DFT results

HfTe8TiZr2 (No. 10)
functional: PBE
remark: doubtful: it includes the strain energy of another functional's geometry
mixing energy relative to Hf3TiTe8 and Zr3TiTe8 in the P2/m structure: 0.787 meV per atom